Computed values

| crystal | symmetry | system | method | result |
|---|---|---|---|---|
| Ta2MoCo9 | R3m | - | SevenNet-l3i5 (machine-learned potential) | E_form -0.21 eV/atom |
| silver sulphide | Cmcm, no. 63 | ε_biaxial = -2.4%, strain plane (001) | GGA-PBEsol | lattice parameter along the a axis 4.540 Å; b-axis length 6.779 Å; cell parameter along the c axis 7.502 Å |